{"formula": "Y6FeSb2", "sg": "P-62m, #189", "xc": "DFT-r2SCAN", "maximum magnetic moment on an individual atom [μB]": 2.76, "μ0M [T]": 0.03, "modulus of the electron spin polarization P(EF) [%]": 4, "energetic preference for ferromagnetism over the lowest-lying alternative ordering [meV per magnetic atom]": 55}
{"formula": "Cs2VO3", "sg": "Cmcm, #63", "xc": "r2SCAN+U", "maximum magnetic moment on an individual atom [μB]": 0.66, "μ0M [T]": 0.00, "energetic preference for ferromagnetism over the lowest-lying alternative ordering [meV per magnetic atom]": -87}
{"formula": "FeCo3Ni4", "sg": "I4/mmm, #139", "xc": "DFT-r2SCAN", "maximum magnetic moment on an individual atom [μB]": 3.06, "μ0M [T]": 1.54, "modulus of the electron spin polarization P(EF) [%]": 42, "energetic preference for ferromagnetism over the lowest-lying alternative ordering [meV per magnetic atom]": 126}
{"formula": "VCrPdAu", "sg": "I-4m2, #119", "xc": "DFT-r2SCAN", "maximum magnetic moment on an individual atom [μB]": 3.34, "μ0M [T]": 0.00, "modulus of the electron spin polarization P(EF) [%]": 0.00, "energetic preference for ferromagnetism over the lowest-lying alternative ordering [meV per magnetic atom]": -356.4}
{"formula": "Cs3Ge", "sg": "P1", "xc": "DFT-r2SCAN", "maximum magnetic moment on an individual atom [μB]": 0.05, "μ0M [T]": 0.00, "modulus of the electron spin polarization P(EF) [%]": 0.00}
{"formula": "MnCN2", "sg": "R-3m, #166", "xc": "DFT-r2SCAN", "maximum magnetic moment on an individual atom [μB]": 4.19, "μ0M [T]": 0.00, "energetic preference for ferromagnetism over the lowest-lying alternative ordering [meV per magnetic atom]": -65}
{"formula": "KU2S6", "sg": "R32, #155", "xc": "DFT-r2SCAN", "remark": "the magnetic order is undecided", "maximum magnetic moment on an individual atom [μB]": 1.19, "μ0M [T]": 0.04, "energetic preference for ferromagnetism over the lowest-lying alternative ordering [meV per magnetic atom]": 1}
{"formula": "Ac3BiFe4O12", "sg": "R3, #146", "xc": "r2SCAN+U", "maximum magnetic moment on an individual atom [μB]": 3.93, "μ0M [T]": 0.00, "energetic preference for ferromagnetism over the lowest-lying alternative ordering [meV per magnetic atom]": -254}
{"formula": "Li2FeInO4", "sg": "I-4m2, #119", "xc": "r2SCAN+U", "maximum magnetic moment on an individual atom [μB]": 3.96, "μ0M [T]": 0.00, "energetic preference for ferromagnetism over the lowest-lying alternative ordering [meV per magnetic atom]": -174}
{"formula": "TaFeB", "sg": "P-62m, #189", "xc": "DFT-r2SCAN", "maximum magnetic moment on an individual atom [μB]": 1.64, "μ0M [T]": 0.12, "modulus of the electron spin polarization P(EF) [%]": 28, "energetic preference for ferromagnetism over the lowest-lying alternative ordering [meV per magnetic atom]": -107}
{"formula": "K2Fe(SeO3)2", "sg": "R-3m", "xc": "r2SCAN+U", "maximum magnetic moment on an individual atom [μB]": 3.52, "μ0M [T]": 0.00, "energetic preference for ferromagnetism over the lowest-lying alternative ordering [meV per magnetic atom]": -5}
{"formula": "LiVS2", "sg": "P63/mmc", "xc": "r2SCAN+rVV10", "maximum magnetic moment on an individual atom [μB]": 1.26, "μ0M [T]": 0.00, "energetic preference for ferromagnetism over the lowest-lying alternative ordering [meV per magnetic atom]": -88}
{"formula": "La2Mg", "sg": "I4/mmm, #139", "xc": "DFT-r2SCAN", "maximum magnetic moment on an individual atom [μB]": 0.21, "μ0M [T]": 0.09, "modulus of the electron spin polarization P(EF) [%]": 16, "energetic preference for ferromagnetism over the lowest-lying alternative ordering [meV per magnetic atom]": 20}
{"formula": "Pb3BiNiNb3O13", "sg": "Cc, #9", "xc": "DFT-r2SCAN", "maximum magnetic moment on an individual atom [μB]": 1.63, "μ0M [T]": 0.00, "energetic preference for ferromagnetism over the lowest-lying alternative ordering [meV per magnetic atom]": -3}
{"formula": "Li5Ti8O16", "sg": "R-3m", "xc": "DFT-r2SCAN", "remark": "the magnetic order is undecided", "maximum magnetic moment on an individual atom [μB]": 0.22, "μ0M [T]": 0.09, "modulus of the electron spin polarization P(EF) [%]": 12, "energetic preference for ferromagnetism over the lowest-lying alternative ordering [meV per magnetic atom]": 0.0}
{"formula": "LiMgTiF6", "sg": "P312, #149", "xc": "DFT-r2SCAN", "remark": "the magnetic order is undecided", "maximum magnetic moment on an individual atom [μB]": 0.72, "μ0M [T]": 0.12, "energetic preference for ferromagnetism over the lowest-lying alternative ordering [meV per magnetic atom]": -1}